DFT results

[r2SCAN meta-GGA] MgMn2N2 in I4/mmm: theoretical band gap = 0.0 eV
[DFT (PBE)] Th3Ge2 in P4/mbm: theoretical band gap = 0.0 eV
[r2SCAN+rVV10] RbPbCl3 in Pnma: theoretical band gap = 3.0 eV
[HSEsol] RbNbS3 in P6_3mc: theoretical band gap = 0.9 eV